r²SCAN+rVV10 predicts that a free-standing (100) film of 8 cation layers cut from tetragonal (P42/nmc) Hf0.5Zr0.5O2 (indexed on a 3.6 × 3.6 × 5.2 Å cell, Hf and Zr in alternate planes, with 5 H2O taken up on each face per 37 Å² cell) (remark: not checked against measurements; some molecules are loosely bound and turn easily; sensitive to the arrangement of H; the k-mesh can miss a band edge) has an ionization energy of the surface with the higher vacuum level of 6.13 eV, a depth of the valence band maximum below the lower of the two surface vacuum levels of 5.46 eV, an electron affinity referenced to the higher of the slab's two vacuum levels of 1.44 eV, an E_EA on the low-vacuum-level side of the slab of 0.77 eV and a calculated energy band gap (counting any surface states) of 4.69 eV.
HSE06 on r²SCAN+rVV10 geometries predicts that a free-standing (101) film of 4 cation layers cut from polar orthorhombic (Pca21) HfO2 (polar axis c, with 1 × (F⁻ added on the positive face and O replaced by F on the negative face) per 36 Å² cell) (remark: this method missed its lab check; the k-mesh can miss a band edge) has an ionisation energy from the bulk band edge (polarisation's positive face) of 8.04 eV and an IE from the bulk valence band edge (P⁻ face) of 8.75 eV.
HSE06 on r²SCAN+rVV10 geometries predicts that a free-standing (101) film of 8 cation layers cut from polar orthorhombic (Pca21) ZrO2 (polar axis c, with 1 × (Cl⁻ added on the positive face and H⁺ added on the negative face) per 37 Å² cell) (remark: this method missed its lab check; sensitive to the arrangement of H; the k-mesh can miss a band edge) has an ionisation energy from the bulk band edge (polarisation's positive face) of 8.02 eV and an IE from the bulk valence band edge (P⁻ face) of 6.78 eV.